When Sc₃O₃N (P2₁/m) is calculated with r2SCAN meta-GGA, the energy separation ΔE to the next valence band is 0.06 eV.

We ran r2SCAN+rVV10 on C₁₇H₁₆F₂O₂ (P1̄) and found that its energy separation ΔE to the next valence band is 0.06 eV.

When C8H6F3N5O2 (P-1) is calculated with r2SCAN+rVV10, the energy separation ΔE to the next valence band is 0.01 eV.

We ran r2SCAN meta-GGA on YBiGeO5 (Pbca) and found that its energy separation ΔE to the next valence band is 0.00 eV.

We ran r2SCAN meta-GGA on RaLuF5 (C2/c) and found that its energy separation ΔE to the next valence band is 0.00 eV.

When SmCuO₂ (R3̄m) is calculated with r2SCAN meta-GGA, the energy separation ΔE to the next valence band is 0.00 eV.

When C₉H₆BrClO (P2₁/c) is calculated with r2SCAN+rVV10, the energy separation ΔE to the next valence band is 0.00 eV.

We ran r2SCAN+rVV10 on BaBeBr4 (Pnna) and found that its energy separation ΔE to the next valence band is 0.00 eV.

When CaYAlO₄ (I4mm) is calculated with r2SCAN meta-GGA, the energy separation ΔE to the next valence band is 0.10 eV.

When CsK₂TlCl₄ (P2/m) is calculated with r2SCAN+rVV10, the energy separation ΔE to the next valence band is 0.59 eV.

We ran r2SCAN+rVV10 on Cs₃Rb₂NaBr₆ (C2/m) and found that its energy separation ΔE to the next valence band is 0.00 eV.

When K₂GeSe₂S (C2/m) is calculated with r2SCAN+rVV10, the energy separation ΔE to the next valence band is 0.01 eV.

When CsScGeS₄ (P2₁/m) is calculated with r2SCAN+rVV10, the energy separation ΔE to the next valence band is 0.37 eV.

When TlAcI (R-3m) is calculated with r2SCAN+rVV10, the energy separation ΔE to the next valence band is 0.29 eV.

When RbAgTiCl6 (P312) is calculated with r2SCAN+rVV10, the energy separation ΔE to the next valence band is 0.00 eV.

We ran r2SCAN meta-GGA on theta-Al2O3 (C2/m) and found that its energy separation ΔE to the next valence band is 0.62 eV.

When SiH₃I (P2₁/c) is calculated with r2SCAN+rVV10, the energy separation ΔE to the next valence band is 0.00 eV.

We ran r2SCAN+rVV10 on TlRhBr6 (C2/m) and found that its energy separation ΔE to the next valence band is 0.15 eV.

When C12H14N2O (P-1) is calculated with r2SCAN+rVV10, the energy separation ΔE to the next valence band is 0.00 eV.

When FrLiCu₂Cl₄ (I222) is calculated with r2SCAN+rVV10, the energy separation ΔE to the next valence band is 0.69 eV.

When NdZnAsO (P4/nmm) is calculated with r2SCAN meta-GGA, the energy separation ΔE to the next valence band is 0.00 eV.

When Bi5Al3Cl12 (R-3c) is calculated with r2SCAN+rVV10, the energy separation ΔE to the next valence band is 0.00 eV.

When KLiInF₅ (C2/c) is calculated with r2SCAN meta-GGA, the energy separation ΔE to the next valence band is 0.00 eV.

We ran r2SCAN meta-GGA on SrMgSi (P63/mmc) and found that its energy separation ΔE to the next valence band is 0.00 eV.